DFT results

* ZrO2 in the tetragonal P42/nmc phase with 6.25% silicon substitution on the cation sublattice, epitaxially strained to the (001) plane of the polar phase at +1% biaxial strain, in its own lowest-energy orientation, single Zr30Si2O64 SQS: LDA (remark: not checked against measurements; the tetragonal cell is distorted, and is tetragonal only on average) mean optical permittivity 5.33
* Al single atom on defective free-standing 1H-MoSe2 monolayer with a seven-atom vacancy (1 Mo + its 6 Se neighbours), landing site, 74 atoms in the sheet supercell: HSE06+rVV10 on r²SCAN+rVV10 geometries highest filled level relative to the vacuum (on the atom's side) -5.72 eV, lowest empty level relative to the vacuum (on the atom's side) -5.03 eV
* gas-phase reaction YCl3(C2H4) → YCl3 + C2H4: ωB97M(2)//PBE0-D3(BJ) (remark: not checked against measurements) bond dissociation enthalpy at 298 K 77.2 kJ/mol
* the aqueous equilibrium [TaOCl(OH)3(H2O)]⁻ + Cl⁻ + H⁺ ⇌ [TaCl2(OH)4]⁻ + H2O: ωB97M-V/SMD//B3LYP-D4 with 12 explicit outer waters plus a DLPNO-CCSD(T) correction found without them (remark: not checked against measurements, and ωB97M-V/SMD's mean absolute error on binding constants is 1.8 log units) log10 of the equilibrium constant at 25 °C -3.8
* polar orthorhombic (Pca21) HfO2, (011) film at -3% biaxial strain: r²SCAN+rVV10 mean Born effective charge of Hf 5.21 e, mean Born effective charge of O -2.61 e
* the aqueous conversion of [Cu(C2H3N3)(H2O)5]²⁺ (octahedral, doublet, ligand bound by 1 ring N, protonated at ring N) to [Cu(C2H3N3)(H2O)3]²⁺ (square planar, doublet, ligand bound by 1 ring N, protonated at ring N), balanced by liquid water; ligand, in any protonation state: 1,2,4-triazole: r²SCAN-D4/SMD//B3LYP-D4 with no outer waters (remark: not checked against measurements) standard Gibbs energy change at 25 °C 25.5 kJ/mol
* splitting of chemisorbed SiHBr into adsorbed SiBr and a hydrogen adatom on Si-terminated Mo3Si(110): harmonic transition-state theory on rev-vdW-DF2 (remark: this method missed its lab check on barriers) log10 of the forward rate constant in s⁻¹ (200 °C) 10.9, log10 of the forward rate constant in s⁻¹ (300 °C) 11.4, log10 of the forward rate constant in s⁻¹ (400 °C) 11.7
* Ru(CO)4* → Ru(CO)3* + CO* on Ru(0001) precovered with 7.9 O atoms/nm², in-plane cell area 1.02 nm²: RPBE//rev-vdW-DF2 activation barrier from the adsorbed reactant 0.10 eV, reverse activation barrier from the separately adsorbed products 0.47 eV, energy of the transition state relative to the gas-phase reactant -0.79 eV
* amorphous indium gallium oxide with an atomic In:Ga ratio of 1:2, O vacancy (charge +1; the missing O was bonded to 1 In and 2 Ga; nearest metals Ga at 1.8 Å, Ga at 2.0 Å, In at 2.3 Å, In at 3.3 Å and Ga at 3.5 Å): HSE06 (remark: not checked against measurements; a learned potential made the glass; it may ionize in a larger cell) energy relative to the mean of the two neighbouring charge states (positive if this form is never stable) 1.13 eV
* amorphous Al2O3 with 7.2×10¹⁴ OH/cm², reaction Hf(MeCp)2Me2 → Hf(MeCp)2Me* + Me* (Hf(MeCp)2Me2 = dimethylbis(methylcyclopentadienyl)hafnium), A = 2.22 nm² per cell: optB88-vdW//r²SCAN+rVV10 (remark: r2SCAN+rVV10 missed its lab check on barriers; a lower path may exist; one patch of a glass that a learned potential made; the slab has a lower form) transition-state energy (relative to the separated reactants) -0.13 eV
* the gas-phase ligand exchange SiBr4 + Zn(C2H5)2 → SiBr3CH2CH3 + Zn(C2H5)Br: ωB97M-V//ωB97X-D3(BJ) Eckart tunneling factor at the highest transition state (100 °C) 1, Eckart tunneling factor at the highest transition state (200 °C) 1, Eckart tunneling factor at the highest transition state (300 °C) 1, Eckart tunneling factor at the highest transition state (400 °C) 1
* In dangling bond (backed by two As and one O) with added H near the interface of HfO2 on In-terminated InAs(001), d = 0.2 Å into InAs, measured from interface 1 (HfO2 on the upper, cation-terminated (001) face of InAs): HISS (remark: one site in one model; a lower structure may be missing; not checked against measurements) passivation reaction energy (negative if exothermic) exchanging atoms with H2 molecules (Fermi level at mid-gap of InAs) 0.48 eV